Simulation summary

According to rev-vdW-DF2, the clean α-Al2O3(0001) surface with an adsorbed Mo_3 cluster (lowest form found, unreacted with the surface) (remark: the same calculation in r2SCAN+rVV10 missed its lab check; the flat form isn't level) has an energy released per atom when isolated adatoms aggregate into the cluster (positive if exothermic) of 2.40 eV, an energy required to detach a single atom from the cluster onto the bare surface as an isolated adatom of 3.53 eV, a formation energy per atom relative to the bulk metal of 2.78 eV and a binding energy per atom relative to free atoms (positive = bound) of 3.98 eV.